First-principles data

Q: What does DFT-r2SCAN give for Sc6AlFeO2 (Fm-3m) (remark: doubtful: the cell and its end members may not have kept one structure)?
A: The energy of mixing from Sc3AlO and Sc3FeO in the Pm-3m structure is -11.47 meV/atom.